Calculated properties

Compound, Case, Functional, Remark, Result
hydroxylated α-cristobalite SiO2(101) with 4.9 single silanols per nm², "reaction O-Mo(NMe2)3* → O-MoH(NMe2)2* + MeN=CH2 (β-hydride elimination; following O-H* + Mo(NMe2)4 → O-Mo(NMe2)3* + HNMe2; the grafted Mo is bonded to one O of the surface), 1.63 nm² surface cell", r²SCAN+rVV10, not checked against measurements; a structure isn't fully relaxed, reaction energy to the separated products 2.15 eV; E_des of the gaseous product 1.64 eV
clean tungsten (110) surface, "reaction Hf(OiPr)4 → Hf(OiPr)3* + OiPr* (Hf(OiPr)4 = tetraisopropoxohafnium) at a full inhibitor layer of acetylacetone (enol) (bound by Hacac → C5H7O2* + ½ H2; 2.7 per nm²), 1.48 nm² supercell", rev-vdW-DF2//r²SCAN+rVV10, not checked against measurements, E(adsorbed products) − E(separated reactants) 1.28 eV
dissociation of adsorbed SiH into adsorbed H and Si on the Si-terminated IrSi(011) surface (lattice parameters b < a < c), -, optB88-vdW//rev-vdW-DF2, not checked against measurements, Δ_rE for separately adsorbed species -0.06 eV
clean copper (111) surface, "reaction MeSO3H → CH3O3S* + H* (by C-H scission; MeSO3H = methanesulfonic acid), 0.88 nm² supercell", r²SCAN+rVV10, not checked against measurements, "reaction energy with the products still adsorbed and the surface annealed, referenced to the separated reactants -0.46 eV"